When monoclinic P21/c ZrO2 with 3.12% cation-site Sr doping and 1.56% of O sites vacant for charge compensation (Zr31SrO63 SQS supercell, one configuration, matched to the polar phase's (111) plane at +3% biaxial strain, own lowest-energy orientation) is calculated with r2SCAN+rVV10 (remark: not checked against measurements), the mean static dielectric constant at fixed strain is 21.4, the static ε_zz at fixed strain, z along the film normal, the long axis at about 55° and the twofold axis at about 55° to z, and z within the obtuse angle is 21.9, the mean high-frequency relative permittivity is 4.94, the smallest principal static relative permittivity, strain-clamped is 17.8, the intermediate principal value of the clamped static dielectric tensor is 22.5 and the highest principal static k value at fixed strain is 23.8.
We ran DFT (PBEsol) on the anatase phase of TiO2 (film orientation: (112), biaxial strain: 0%, space group: I41/amd, axes: ideal anatase cell with a ≤ b, single domain, fixed strain, 0 K) (remark: the same calculation in r2SCAN+rVV10 missed its lab check) and found that its mean static relative permittivity is 52.0, its static dielectric constant perpendicular to the film is 55.0, its total (electronic + ionic) dielectric constant along a is 63.2, its static dielectric tensor component ε_bb is 63.2 and its total (ionic + electronic) dielectric constant in the c direction is 29.6.
We ran DFT (PBEsol) on monoclinic P21/c ZrO2 with 6.25% cation-site Gd doping and 1.56% of O sites vacant for charge compensation (Zr30Gd2O63 SQS supercell, one configuration, matched to the polar phase's (001) plane at 0% biaxial strain, own lowest-energy orientation) (remark: not checked against measurements) and found that its mean static dielectric constant at fixed strain is 20.2, its static ε^S_33 in the film frame, long axis along the normal and twofold axis in the plane is 17.1, its mean high-frequency relative permittivity is 5.23, its smallest principal static relative permittivity, strain-clamped is 16.9, its intermediate principal value of the clamped static dielectric tensor is 21.4 and its highest principal static k value at fixed strain is 22.3.
When polar orthorhombic HfO2 (space group 29) with cation-site Gd at 12.5% and compensating O vacancies on 3.12% of the O sublattice ((001) film, 0% biaxial strain, one Hf28Gd4O62 SQS) is calculated with r2SCAN meta-GGA (remark: not checked against measurements), the mean static dielectric constant at fixed strain is 22.2, the low-frequency dielectric constant along the growth direction at constant strain is 24.1, the mean high-frequency relative permittivity is 4.59, the ε_11^S (static, a = long axis) is 19.5, the static dielectric constant along b at fixed strain is 23.0 and the static dielectric constant along the polar c axis at fixed strain is 24.1.
We ran DFT-LDA on rutile TiO2 with 2 Ca for Ti and 2 O vacancies in 8 formula units (lowest arrangement found, stress-free, space group Amm2, the ideal rutile cell's axes a ≤ b, single domain at 0 K and fixed strain) (remark: the same calculation in r2SCAN+rVV10 missed its lab check; the rutile cell is probably only metastable; the rutile cell is partly reconstructed; its symmetry isn't settled; undoped rutile TiO2 comes out much too soft) and found that its mean static relative permittivity is 21.5, its total (electronic + ionic) dielectric constant along a is 19.2, its static dielectric tensor component ε_bb is 19.2 and its total (ionic + electronic) dielectric constant in the c direction is 26.0.
When SrTiO3 (perovskite, 4 f.u. cell, 1 La in place of Sr, 1 Al in place of Ti) (+3% biaxially strained (001) film, most favorable arrangement found, P1 structure, a ≤ b in the pseudocubic setting, single-domain fixed-strain response at 0 K) is calculated with r2SCAN+rVV10 with PBEsol's Born charges and ε∞ (remark: this method missed its lab check; for one orientation of the dopants; the cell is polar, so this may be a frozen ferroelectric's response; omits the quantum motion that keeps real SrTiO3 non-polar), the mean static relative permittivity is 72.5, the static dielectric constant perpendicular to the film is 44.4, the total (electronic + ionic) dielectric constant along a is 85.9, the static dielectric tensor component ε_bb is 87.2 and the total (ionic + electronic) dielectric constant in the c direction is 44.4.
We ran r2SCAN+rVV10 with PBEsol's Born charges and ε∞ on rutile TiO2 with 3 Zr for Ti in 8 formula units (one quasi-random cell, stress-free, space group Cm, the ideal rutile cell's axes a ≤ b, single domain at 0 K and fixed strain) (remark: this method missed its lab check; the cell is polar, so this may be a frozen ferroelectric's response; undoped rutile TiO2 comes out much too soft) and found that its mean static relative permittivity is 80.7, its total (electronic + ionic) dielectric constant along a is 79.9, its static dielectric tensor component ε_bb is 71.7 and its total (ionic + electronic) dielectric constant in the c direction is 90.6.
When polar orthorhombic Hf0.5Zr0.5O2 (space group 29) with cation-site Sr at 3.12% and compensating O vacancies on 1.56% of the O sublattice ((111) film, -1% biaxial strain, one Zr16Hf15SrO63 SQS) is calculated with DFT (PBEsol) (remark: not checked against measurements), the mean static dielectric constant at fixed strain is 23.8, the low-frequency dielectric constant along the growth direction at constant strain is 24.9, the mean high-frequency relative permittivity is 5.27, the ε_11^S (static, a = long axis) is 20.9, the static dielectric constant along b at fixed strain is 25.3 and the static dielectric constant along the polar c axis at fixed strain is 25.2.